DFT results

dinickel silicide (Pnma, No. 62), gallium atom occupying a nickel lattice site, lowest-energy inequivalent site by RPBE on r2SCAN geometries (remark: not checked against measurements) → solution energy (against bulk Ga and bulk Ni) 1.63 eV
silver (Fm-3m, No. 225), substitutional ruthenium by PBEsol on r2SCAN geometries (remark: not checked against measurements) → solution energy (against bulk Ru) 1.91 eV
W2C (P-31m), interstitial Na by RPBE on r2SCAN geometries (remark: not checked against measurements) → solution energy (against bulk Na) 6.58 eV
Ta4N5 (I4/m), interstitial C, most stable site, C next to 1 N, host N displaced off the lattice sites, C taken from CH4 with release of H2 by RPBE on rescaled r2SCAN geometries (remark: not checked against measurements) → solution energy (without zero-point energy) 4.62 eV, solution energy (with zero-point energy from r2SCAN) 4.12 eV
TaSi2 (P6222), interstitial Cd by optB86b-vdW on r2SCAN geometries (remark: not checked against measurements; it pushes an atom of Si off its site) → solution energy (against bulk Cd) 5.94 eV
a-Y2Si2O7, one He atom, lowest-energy site in one cell, centered 2.57 Å from the nearest atom of the pristine glass, shortest contact He–O 2.59 Å by r2SCAN on r2SCAN+rVV10 geometries (remark: not checked against measurements; a learned potential made the glass) → solution energy (from the free gas, negative if bound) 0.10 eV
Nb4N3 (I4/mmm, No. 139), calcium atom occupying a niobium lattice site, lowest of the nonequivalent sites, elemental-reference or zero-vacancy-energy bounds for the rich limits, equilibrium with other compounds disregarded by r2SCAN (remark: not checked against measurements) → solution energy (Nb-rich, Ca from bulk Ca) 0.22 eV, solution energy (N-rich, Ca from bulk Ca) -1.41 eV
hafnium diboride (P6/mmm, No. 191), carbon trapped by the hafnium vacancy, C with 3 NN B, host B off-site, incl. E_f(V_Hf), relative to diamond and pure Hf by PBEsol on rescaled r2SCAN geometries (remark: not checked against measurements) → solution energy (without zero-point energy) 8.61 eV
a-Ga2O3, one Ne atom, lowest-energy site in one cell, centered 2.28 Å from the nearest atom of the pristine glass, shortest contact Ne–O 2.46 Å by PBE0-D3(BJ) on r2SCAN+rVV10 geometries (remark: not checked against measurements; a learned potential made the glass; bonds of the glass change) → solution energy (from the free gas, negative if bound) 0.54 eV
Ti2AlC (P63/mmc), interstitial Nb by optB86b-vdW on r2SCAN geometries (remark: not checked against measurements; it pushes an atom of Ti off its site) → solution energy (against bulk Nb) 2.10 eV
ruthenium monosilicide (Pm-3m, No. 221), beryllium atom occupying a silicon lattice site, chemical potentials bounded by the elemental phases or spontaneous vacancy formation, competing compounds not considered by PBEsol on r2SCAN geometries (remark: not checked against measurements; may not be converged with the cell's size) → solution energy (Ru-rich, Be from bulk Be) -1.10 eV, solution energy (Si-rich, Be from bulk Be) -0.18 eV
hafnium (P63/mmc, No. 194), substitutional indium by optB86b-vdW on r2SCAN geometries (remark: not checked against measurements) → solution energy (against bulk In) -0.35 eV